compound & system & method & remark & result \\
\hline
a-Y2O3-coated a-SiO2 & Si atom (bonded to 4 O at 1.60 to 1.63 Å; 6.2 Å into the amorphous SiO2 from the interface) in a stack & HSE & one small model of the interface & IAO-derived net atomic charge q(Si) in the ground state 1.84 e \\
a Si dangling bond (backed by two Si and one O) with added F near the interface of SiO2 on Si(001) & 1.3 Å into the Si from interface 1 & r²SCAN & one site in one model; the site was built around H, so may be tight; a lower structure may be missing; not checked against measurements & reaction energy ΔE for passivation with a reservoir of F2 molecules (Fermi level in the middle of the silicon band gap, negative when exothermic) -5.48 eV; energy change on passivation by HF, giving off 1/2 H2, with the Fermi level at the centre of the silicon band gap (negative if energy is released) -2.66 eV \\
MoO2I2* → MoOI2* + O* on Mo(110) precovered with 23.2 B/nm² & surface cell area 1.12 nm² & harmonic transition-state theory on optB88-vdW//rev-vdW-DF2 & the same calculation in rev-vdW-DF2 missed its lab check on clean surfaces' barriers; the path may rise further; only an estimate, as no saddle converged; may be too fast, as any rise to the separated fragments isn't counted & log10(kf/s⁻¹) at 200 °C 10.1; log10(kf/s⁻¹) at 300 °C 10.4; log10(kf/s⁻¹) at 400 °C 10.7; log10 γ at 300 °C, γ = reaction probability per gas-surface collision 0.0 \\
amorphous InGaZnO_x (In/Ga/Zn molar ratio 1/4/1) & Ga atom (bonded to 5 O at 1.91 to 2.12 Å), defect-free, melt-quenched sample 2 & r²SCAN & such values missed their lab check; a learned potential made the glass & nuclear quadrupole coupling constant C_Q of ⁷¹Ga 8.1 MHz; asymmetry parameter of the nuclear quadrupole interaction 0.37 \\
gas-phase DI channel e⁻ + CF2ClCF2Cl → 2e⁻ + CF2ClCF2⁺ + Cl & parent molecule: 1,2-dichlorotetrafluoroethane & CCSD(T)//ωB97X-D3(BJ) & - & thermochemical onset at 0 K 12.54 eV \\
InGaZnO4 in a low-density amorphous state at 4.75 g/cm³ & O atom (bonded to 2 In and 1 Ga; 3.30 Å from the defect) at an O vacancy holding two H (charge +2; as one H on metal and a hydroxyl; the missing O was bonded to 2 In, 1 Ga and 1 Zn; nearest metals Ga at 1.9 Å, In at 2.2 Å, In at 2.6 Å, Zn at 2.6 Å and Zn at 3.5 Å) & r²SCAN & not checked against measurements; a learned potential made the glass; without the cell's charged background, about 0.2 eV higher per unit of positive charge; with the core hole its sign may differ & O 1s binding energy shift in the initial-state approximation, relative to the O mean in the pristine film -0.35 eV; initial-state O 1s core-level shift (CLS) from the same atom's binding energy in the pristine structure 0.10 eV \\
H interstitial in an amorphous Ga-Zn mixed oxide (Ga:Zn = 1:2 by moles of metal) & mean for O sites in Ga2Zn2 coordination & r²SCAN & a learned potential made the glass; not checked against measurements & energy relative to the mean O site, charge state +1 0.22 eV \\
Si(100)-(2×1), with one F on each dimer atom & etch step (*Ge)2(*GeF)SiF + F(g) → (*Ge)2SiF2 + *GeF• (F• breaking the Si-Ge dimer bond, from the Si side; Ge in place of three of the site's Si neighbours), 1.18 nm² cell & rev-vdW-DF2//r2SCAN+rVV10 & not checked against measurements & product energy with respect to the separated reactants -4.54 eV \\
Al at the (11-21)[1-100] symmetric tilt grain boundary of hcp Ru & area per solute atom of 0.84 nm² & GGA-PBEsol & only its sign in r2SCAN was checked against measurements & change in Griffith work of interfacial separation per solute atom (Rice-Wang, negative if embrittling), solute at the energetically preferred site on either fracture surface -0.97 eV \\
adsorbate-free W (110) facet & F atom (bonded to Mo, and to W of the surface; one of 2 alike) of intact adsorbed MoF6, 0.88 nm⁻² coverage & r2SCAN on r2SCAN+rVV10 geometries & partly dissociated, with a bond stretched by over 18%; at best metastable, as a reacted form is lower & Bader effective charge of fluorine in the ground state -0.70 e; difference between the highest and lowest initial-state F 1s shifts of like atoms 0.06 eV \\
gas-phase ligand exchange Ni(CH2CHCH2)Cp + AlCl3 → Ni(CH2CHCH2)Cl + AlCpCl2 & - & r2SCAN-D4//ωB97X-D3(BJ) & not checked against measurements & 298 K reaction enthalpy 108.3 kJ/mol \\
zinc blende gallium monoarsenide & Al_i center, q = +3 & r²SCAN & - & Al–As interatomic distance (4 closest As neighbours) 2.48 Å; Al–As bond-stretching stiffness for each of the 4 As atoms closest to Al 4.6 eV/Å²; Al–Ga interatomic distance (6 closest Ga neighbours) 2.98 Å; Al–Ga bond-stretching stiffness for each of the 6 Ga atoms closest to Al 1.7 eV/Å² \\